Calculated properties

crystal, space group, case, functional, ¹⁷O hyperfine coupling (A_xx + A_yy + A_zz)/3 [MHz], ¹⁷O dipolar hyperfine coupling T (A∥ = a_iso + 2T) [MHz], ¹⁷O quadrupole coupling constant [MHz], site spin magnetisation (Voronoi-cell integration) [electrons]
monoclinic HfO2, P2_1/c, "Ag_Hf defect, charge 0, spin 1/2, about C1 symmetry, nucleus: O with 1 Ag at 1.97 Å and 2 Hf at 2.09 to 2.12 Å, 2.76 Å from the atom with the most spin", DD-PBE0 on HSE06 geometries, -6.45, -3.97, -7.07, 0.021